Calculated properties

Si, Mn at a substitutional site, charge -2, spin 5/2, about Td symmetry, nucleus: Si with 4 Si at 2.35 to 2.36 Å, 7.71 Å from the atom with the most spin, mean of 12 alike; DD-PBE0 on HSE06 geometries (remark: the isotropic part lacks core polarization); isotropic ²⁹Si hyperfine coupling a: -0.82 MHz; axial ²⁹Si hyperfine coupling b (A∥ = a + 2b): -0.15 MHz